Computed values

At the PBE0-D3(BJ)//ωB97X-D3(BJ) level, the SbBr2 + Br⁺ + 2e⁻ channel in the electron ionization of gas-phase SbBr3 (remark: not checked against measurements) shows a thermochemical threshold at 0 K of 14.52 eV. According to r²SCAN-D4//ωB97X-D3(BJ), the gas-phase dissociative ionization e⁻ + HfCpMe → HfCp⁺ + CH3 + 2 e⁻ (remark: not checked against measurements; a ground state's spin is unsure) has a thermochemical threshold at 0 K of 8.90 eV.